DFT results

Compound	Symmetry	System	Functional	Remark	Result	experiment
TaRu₂In	Fm3̄m, No. 225	-	HSE06	-	volume 15.7 Å³ per atom	-
ScGaInAlN4	P1	2 + 2 superlattice	LDA	doubtful: it includes the strain energy of another functional's geometry	energy of formation -1.30 eV per atom	-
CuAgP₂N₄	P222₁, No. 17	2 + 2 superlattice	HSE06	-	calculated band gap 3.48 eV	-
La₂FeRuGe₂	P4̄m2, No. 115	1 + 1 superlattice	HSE06	-	volume 21.5 Å³ per atom	-
LaGdTa₂O₈	P1̄, No. 2	2 + 2 superlattice	PBEsol	-	mean distance from La to its 8 nearest neighbours 2.469 Å	-
Ba₃PtPd₈	R3̄m, No. 166	-	r2SCAN+SOC	-	calculated band gap 0.00 eV	-
MnCu5	Amm2	-	HISS	not the ground state	net moment 0.76 μB per atom	-
Cu4InSb	F-43m	-	MACE-MPA-0 (machine-learned potential)	-	bulk modulus 84 GPa	-
In₂H₂SeS	P1, No. 1	1 + 1 superlattice	r2SCAN+D3(BJ)	-	volume 23.3 Å³ per atom	-
CsTmO₂	R3̄m, No. 166	-	HSE06	-	calculated band gap 0.00 eV	-
calcium bromide chloride	Cmmm, No. 65	1 + 1 superlattice	PBEsol	-	mean electronic relative permittivity 3.064; long-wavelength refractive index (mean over directions) 1.750	-
HfAuIn	F4̄3m, No. 216	-	PBEsol	-	energy of formation -0.45 eV per atom	-
ZrPdPtSiGe	C222, No. 21	2 + 2 superlattice	r2SCAN	-	mean distance from Ge to its 5 nearest neighbours 2.445 Å	-
MgZnSn2Sb4	I-4	3 + 3 superlattice	HSE06	-	calculated band gap 0.67 eV	-
boron monoselenide	-	2D form, two layers, turned 180°, Se over a hollow	LDA	-	electron affinity 3.36 eV	-
Zr₆MnInBi	P6̄, No. 174	-	v2-sregTM	-	density of states within about 0.4 eV of the Fermi level 1.079 states/eV per atom	-
LaYAl₂O₆	P4/mmm, No. 123	2 + 2 superlattice	GW (G0W0@HSE06)	-	reflectance at 589 nm 10.80 %; refractive index at 589 nm 1.979; extinction coefficient at 589 nm 0.000	-
IrGe	Pnma	-	optB88-vdW	-	density of states within about 0.4 eV of the Fermi level 0.527 states/eV per atom	-
Ta₂V	P4/mmm, No. 123	-	LDA (VWN)	-	density of states within about 0.4 eV of the Fermi level 1.512 states/eV per atom	-
tetragonal scheelite bismuth vanadium tetraoxide	-	-	mBJ	-	onset of strong absorption (10 per μm) 2.727 eV; reflectance at 589 nm 20.98 %; refractive index at 589 nm 2.690; extinction coefficient at 589 nm 0.000; refractive index at 193 nm 2.464; extinction coefficient at 193 nm 1.420	BiVO4 (phase not stated): refractive index = 2.45 (single crystal, at 670 nm, mean refractive index)
ordered GaTe₀.₅Se₀.₅	-	2D form, two layers, turned 180°, Se over Ga	PBEsol+D3(BJ)	-	calculated band gap 0.91 eV	-
USTe	P4/nmm, No. 129	-	HSE06	-	calculated band gap 0.00 eV	-
LuAgTe₂	P3̄m1, No. 164	-	B1WC	-	calculated band gap 1.41 eV	-
Y2Fe2In	Cmmm	-	HSE06	-	volume 20.7 Å³ per atom	-